Computed values

formula  space group  system  theory  remark  defect formation energy [eV]
K2PtF6  P-3  neutral K vacancy, 27-atom cell, from the pure elements  WC  doubtful: it includes the strain energy of another functional's geometry  5.8